## ZnHf4Se8 [P3m1, no. 156]
Meep, on r²SCAN results
contrast of the mask's dense lines: 97.7 %
mask's difference in best focus between two pitches: 5.6 nm

## ReOsB4 [Pmma, no. 51]
Meep, on r²SCAN results
contrast of the mask's dense lines: 95.9 %
mask's difference in best focus between two pitches: 4.8 nm

## Hf2IrAl3 [P6_3/mmc, no. 194]
Meep, on r²SCAN results
contrast of the mask's dense lines: 95.6 %
mask's difference in best focus between two pitches: 5.4 nm

## CaOs4B4 [P42/n]
Meep, on r²SCAN results
contrast of the mask's dense lines: 95.6 %
mask's difference in best focus between two pitches: 5.9 nm

## MnRuSn [P4/nmm, no. 129]
Meep, on r²SCAN results
contrast of the mask's dense lines: 94.2 %
mask's difference in best focus between two pitches: 9.2 nm

## Ir2CoGa [Fm-3m, no. 225]
Meep, on r²SCAN results
contrast of the mask's dense lines: 98.0 %
mask's difference in best focus between two pitches: 5.8 nm

## Sb5Se8 [F-43m, no. 216]
Meep, on r²SCAN+rVV10 results
contrast of the mask's dense lines: 92.6 %
mask's difference in best focus between two pitches: 13.6 nm

## Lu3HfPt4Sn4 [I-42m, no. 121]
Meep, on r²SCAN results
contrast of the mask's dense lines: 94.7 %
mask's difference in best focus between two pitches: 6.1 nm

## HfNb2Bi [P4_2/mmc, no. 131]
Meep, on r²SCAN results
contrast of the mask's dense lines: 94.5 %
mask's difference in best focus between two pitches: 6.8 nm

## ScRe2B4 [Immm, no. 71]
Meep, on r²SCAN results
contrast of the mask's dense lines: 95.8 %
mask's difference in best focus between two pitches: 5.9 nm

## Ta9Nb4O10 [P4/mmm, no. 123]
Meep, on r²SCAN results
contrast of the mask's dense lines: 95.1 %
mask's difference in best focus between two pitches: 7.2 nm

## Y2Os3Cu [R-3m, no. 166]
Meep, on r²SCAN results
contrast of the mask's dense lines: 93.9 %
mask's difference in best focus between two pitches: 8.3 nm

## BaOs4Si4 [I4/m, no. 87]
Meep, on r²SCAN results
contrast of the mask's dense lines: 97.3 %
mask's difference in best focus between two pitches: 5.7 nm

## Re2AlB2 [Cmmm, no. 65]
Meep, on r²SCAN+rVV10 results
contrast of the mask's dense lines: 98.1 %
mask's difference in best focus between two pitches: 6.5 nm

## Th3Sn2S3 [I4/mmm, no. 139]
Meep, on r²SCAN+rVV10 results
contrast of the mask's dense lines: 96.0 %
mask's difference in best focus between two pitches: 5.5 nm

## Ir2GeTe [Pmc2_1, no. 26]
Meep, on r²SCAN results
contrast of the mask's dense lines: 93.8 %
mask's difference in best focus between two pitches: 5.9 nm

## Y2Ir3Ge5 [P4/mnc, no. 128]
Meep, on r²SCAN results
contrast of the mask's dense lines: 94.5 %
mask's difference in best focus between two pitches: 6.0 nm

## Ta3Bi [Pm-3n]
Meep, on r²SCAN results
contrast of the mask's dense lines: 94.1 %
mask's difference in best focus between two pitches: 6.6 nm

## Mn2Ni8Ga3Al2Si [R-3m, no. 166]
Meep, on r²SCAN results
contrast of the mask's dense lines: 96.2 %
mask's difference in best focus between two pitches: 5.8 nm

## Hg2Be3Se3 [Pmm2, no. 25]
Meep, on r²SCAN+rVV10 results
contrast of the mask's dense lines: 99.5 %
mask's difference in best focus between two pitches: 11.7 nm

## ReOs2Al3Ge2 [P4/mmm, no. 123]
Meep, on r²SCAN results
contrast of the mask's dense lines: 94.8 %
mask's difference in best focus between two pitches: 4.4 nm

## TaReB4 [P-6m2, no. 187]
Meep, on r²SCAN results
contrast of the mask's dense lines: 95.9 %
mask's difference in best focus between two pitches: 6.0 nm

## Hf2OsRh [Fm-3m, no. 225]
Meep, on r²SCAN results
contrast of the mask's dense lines: 94.7 %
mask's difference in best focus between two pitches: 5.9 nm

## SiB4As3 [P-43m]
Meep, on r²SCAN results
contrast of the mask's dense lines: 92.4 %
mask's difference in best focus between two pitches: 5.9 nm